Computed values

At the HSE06 hybrid DFT level, Ti4Si3Ge [Cmmm] shows a DOS within ~0.2 eV of EF of 0.350 states/eV per atom.
At the r2SCAN+SOC level, Ca2LaCu [P4mm] shows a DOS within ~0.2 eV of EF of 1.188 states/eV per atom and a Fermi-surface average of vF of 2.374 10⁵ m/s.
At the DFT (PBEsol) level, rock salt GaTe [Fm-3m] shows a DOS within ~0.2 eV of EF of 0.388 states/eV per atom and a Fermi-surface average of vF of 11.75 10⁵ m/s.
At the DFT (PBEsol) level, ZrAgGa [C2/m] shows a DOS within ~0.2 eV of EF of 0.621 states/eV per atom, a shear modulus (VRH average) of 39.29 GPa, a polycrystalline Young's modulus (Hill) of 106.6 GPa, a Drude plasma energy ħω_p averaged over directions of 3.410 eV, a bulk resistivity × MFP, directional mean of 16.66 10⁻¹⁶ Ω m² and a Hill-averaged Poisson ratio of 0.357.